Calculated properties

Calculations on trigonal CuInS2 (P3m1) with PBEsol yield a lowest Γ-point phonon frequency excluding acoustic modes (imaginary reported as negative) of 42.03 cm^-1, an isotropic average of the lattice thermal conductivity tensor at 300 K of 6.580 W/m·K, a lattice thermal conductivity perpendicular to the c axis at 300 K of 7.765 W/m·K and a lattice thermal conductivity (κxx + κyy + κzz)/3 at 300 K with one isotope per element of 6.623 W/m·K. Experiment gives CuInS2 (chalcopyrite, I-42d) a thermal conductivity of 0.037 W/(cm K).
Calculations on cubic InB3N4 (P-43m) (at 12 gigapascals) with HSE06 yield a calculated bandgap of 4.71 eV.
Calculations on rhombohedral Cu3TaS3Te (R3m) with evGW0@PBEsol (remark: doubtful: the step to a band edge, which was taken from another method's bands, may not hold here) yield a calculated bandgap of 2.69 eV.
Calculations on orthorhombic SrAgCuSi2 (F222) with LDA (VWN) yield a D(E) averaged from about 0.4 eV below to about 0.4 eV above EF of 0.335 states/eV per atom.
With PBEsol, we obtain for Ag4Cl3Br (I-42m) (-0.75% uniaxial strain along [001]) a mean atomic volume of 26.3 Å³/atom.
Calculations on Ta2PdSb3 (P-4m2) with r2SCAN yield a mean atomic volume of 20.4 Å³/atom.
Calculations on YTi2Mn3 (P4/mmm) with r2SCAN (remark: doubtful) yield a D(E) averaged from about 0.2 eV below to about 0.2 eV above EF of 1.052 states/eV per atom, a degree of spin polarisation around EF of -40.52 % and a largest on-site spin moment of 3.626 μB.
With GW (G0W0@r2SCAN), we obtain for tetragonal ordered LiCl0.5I0.5 (I-42d) (-3% (001) biaxial strain) a calculated lowest direct band-gap energy E_dir of 7.082 eV.